Computed values

* Hf2Ni2AlSb (I-42d): DSH calculated band gap E$_{g}$ 0.33 eV